MoN$_6$Ta$_5$ in P$\bar{6}$, neutral Ta vacancy (site 1 of 4), 36-atom supercell / DFT-r2SCAN / near-Fermi-level density of states (DOS, window half-width ≈ 0.4 eV) 0.186 states/eV per atom
Ti3Cu4Si2 in P-62m, neutral Ti-on-Cu antisite (12-fold site), 27-atom cell / HSEsol / near-Fermi-level density of states (DOS, window half-width ≈ 0.4 eV) 0.423 states/eV per atom
CaNbO$_7$Si$_2$ in C2, neutral F interstitial defect, 33-atom supercell / r2SCAN+D3(BJ)-ATM / near-Fermi-level density of states (DOS, window half-width ≈ 0.4 eV) 0.480 states/eV per atom
ordered CuIn$_{1.5}$Ga$_{0.5}$ in P$\bar{4}$m2 / DFT-r2SCAN / near-Fermi-level density of states (DOS, window half-width ≈ 0.4 eV) 0.301 states/eV per atom
ordered Hf$_{0.25}$Ti$_{1.75}$N in Imm2, neutral N vacancy (site 2 of 3), 36-atom supercell / DFT-PBEsol / near-Fermi-level density of states (DOS, window half-width ≈ 0.4 eV) 0.578 states/eV per atom
BePbSb$_2$ in I$\bar{4}$2d / r2SCAN+D3(BJ) / near-Fermi-level density of states (DOS, window half-width ≈ 0.4 eV) 0.139 states/eV per atom
Al$_5$Ru$_6$W in Cmmm, neutral W-on-Al antisite (site 3 of 3), 36-atom supercell / mBEEF / near-Fermi-level density of states (DOS, window half-width ≈ 0.4 eV) 0.384 states/eV per atom
FeSi-type AlPd / rVV10 / near-Fermi-level density of states (DOS, window half-width ≈ 0.4 eV) 0.277 states/eV per atom
Ir$_3$Ru in P6$_3$/mmc, Co-on-Ru substitution, on 1 of 6 sublattice sites / r2SCAN+rVV10 / near-Fermi-level density of states (DOS, window half-width ≈ 0.4 eV) 1.030 states/eV per atom / spin polarization near E$_F$ -1.91 % / total spin moment m$_s$ of the cell 2.972 μB / largest on-site spin moment 2.133 μB
PtRh$_2$S$_4$ in I4$_1$/amd, neutral Xe interstitial defect, 28-atom supercell / SCAN / near-Fermi-level density of states (DOS, window half-width ≈ 0.4 eV) 0.359 states/eV per atom
AgBaPdSb$_2$ in Cmme, Bi-on-Sb substitution (4-fold site), on 1 of 12 sublattice sites / mBEEF / near-Fermi-level density of states (DOS, window half-width ≈ 0.4 eV) 0.371 states/eV per atom
Ti4Nb2CN5 in C2/m, Cl substituting for N (site 3 of 3), 1 in 15 / TM / near-Fermi-level density of states (DOS, window half-width ≈ 0.4 eV) 0.413 states/eV per atom
zeta′-Au$_5$Sn, Fe-on-Au substitution (next to 9 Au and 3 Sn), on 1 of 20 sublattice sites / AM05 / near-Fermi-level density of states (DOS, window half-width ≈ 0.4 eV) 0.405 states/eV per atom / spin polarization near E$_F$ -34.09 % / total spin moment m$_s$ of the cell 3.355 μB / largest on-site spin moment 2.998 μB
rhombohedral perovskite CuLaO$_3$, Cd-on-Cu substitution, 12.5% Cd substitution / DFT-r2SCAN / near-Fermi-level density of states (DOS, window half-width ≈ 0.4 eV) 0.237 states/eV per atom
CoNi2Sn4 in R-3m / rev-vdW-DF2 / near-Fermi-level density of states (DOS, window half-width ≈ 0.4 eV) 0.567 states/eV per atom
In$_6$Mg$_6$Sr in C2/m / TM / near-Fermi-level density of states (DOS, window half-width ≈ 0.4 eV) 0.394 states/eV per atom